First-principles data

Formula & Symmetry & System & Method & Remark & Result & lab value \\
\hline
ScBi3S6 & R-3 & - & MACE-MPA-0 (machine-learned potential) & - & elastic constant C44 17.38 GPa; Poisson's ratio (Hill average) 0.372 & - \\
PdPt$_3$Au$_2$Zn$_2$ & I4mm & - & HSE & doubtful: it includes the strain energy of another functional's geometry & energy of formation -0.40 eV/atom & - \\
In$_4$Ga$_2$Te$_3$Se$_3$ & Cm & - & PET-OMat-S+D3(BJ) (machine-learned potential) & - & bulk modulus 27 GPa & - \\
Fe3C-type Pt$_3$Si & - & Co$_\text{Pt}$ (site 2 of 2), on 1 of 24 sublattice sites & r²SCAN & - & lattice constant a 5.655 Å; lattice constant b 7.557 Å; lattice constant c 5.522 Å; mean distance from the doped site to its 2 nearest neighbours 2.506 Å; change in volume per atom -0.585 % & - \\
Ti$_2$Co$_3$Al$_2$(11-20) & R3m & 6.9 Å thick film & GGA-PBEsol & doubtful: the cells may differ in a second way, such as a distortion that only some of them made, so their differences needn't come from the stated change & surface energy 1.67 J/m2 & - \\
Sr$_2$MgRhO$_6$(100) & I4/m & 8.3 Å thick film & r²SCAN & not the ground state & mean distance to the nearest neighbour 2.032 Å; distance between the film's outermost nuclei 7.548 Å; shortest distance between two atoms 1.832 Å & - \\
MgCdPt3Si & R3m & - & SevenNet-0 (machine-learned potential) & - & energy of mixing from Mg2Pt3Si and Cd2Pt3Si in the R-3m structure -12.95 meV/atom & - \\
CaNiCN & P4/nmm & - & PBEsol+DMFT & - & largest lasting moment of a d shell in the paramagnet 0.026 μB; largest instantaneous moment of a d shell 0.829 μB; mass enhancement of the quasiparticles 1.043 & - \\
Hf$_5$Ti$_2$C$_7$ & C2/m & P$_\text{C}$ (site 2 of 4), on 1 of 21 sublattice sites & GGA-PBEsol & - & density of states within about 0.4 eV of the Fermi level 0.154 states/eV per atom & - \\
TiNbMnRu & F-43m & - & GGA-PBEsol & - & elastic constant C44 77.77 GPa; Poisson's ratio (Hill average) 0.310; longitudinal speed of sound in a polycrystal 6.518 km/s; transverse speed of sound in a polycrystal 3.418 km/s; elastic Debye temperature 471.2 K & - \\
HgSe (mercury selenide) & Pnma & - & rev-vdW-DF2 & - & theoretical band gap 0.23 eV & HgSe (F-43m): band gap = 0.0 eV (zero-gap material) \\
Ca$_2$Pt$_4$ZnSi$_3$ & P-4m2 & Ga$_\text{Pt}$ (site 2 of 3), on 1 of 16 sublattice sites & optB88-vdW & - & density of states within about 0.4 eV of the Fermi level 0.456 states/eV per atom & - \\
TiFe$_2$Al$_5$(100) & I4/mmm & 7.8 Å thick film & HSE12s & - & net moment 0.74 μB/atom & - \\
Zr$_6$FeGa$_2$ & P-62m & Ge$_\text{Ga}$, on 1 of 6 sublattice sites & OFR2 & doubtful: it includes the strain energy of another functional's geometry & substitution energy -0.66 eV & - \\
Ti$_5$TaAl$_6$ & Cmmm & Al$_\text{Ti}$[0] (next to 8 Al, 1 Ta and 3 Ti), supercell of 36 atoms & LDA & - & density of states within about 0.4 eV of the Fermi level 0.765 states/eV per atom & - \\
Mo$_2$Pt$_4$Ni$_3$ & C2/m & - & GGA-PBEsol & - & energy of formation -0.27 eV/atom & - \\